Calculated properties

[r2SCAN] K2SrCdF6 in P21/c: EFG Vzz (K) = -1.34 ×10²¹ V/m², EFG asymmetry parameter η at the K site = 0.60, absolute value of eQV_zz/h at the potassium nucleus = 1.95 MHz, frequency of the uppermost K NQR line = 1.03 MHz, EFG Vzz (Sr) = 1.65 ×10²¹ V/m², EFG asymmetry parameter η at the Sr site = 0.47